Simulation summary

According to MS0, an AlP$_3$Si(100) slab (space group Pnma, #62) (11.7 Å thick film) (remark: doubtful: the cells may differ in a second way, such as a distortion that only some of them made, so their differences needn't come from the stated change) has a valence band maximum below the vacuum level of 5.45 eV.
At the SG4 level, a film with its surfaces parallel to the (010) planes of Al$_2$Ga$_3$NP$_4$ (~8 Å thick, indexed on the ordered crystal's axes) shows a valence band maximum below the vacuum level of 5.45 eV.
According to GGA-PBEsol, the (100) surface plane of dilithium tungstate(IV) (9.8 Å thick film) has a valence band maximum below the vacuum level of 5.81 eV.
At the HSE level, the (11-20) surface of Mg2CdZnSe4 (space group P3m1) (4.2 Å film) shows a valence band maximum below the vacuum level of 6.78 eV.